r²SCAN predicts that PdIrGe2 (space group Pmc21) has a phonon-limited resistivity at 300 K of 24.3 μΩ cm.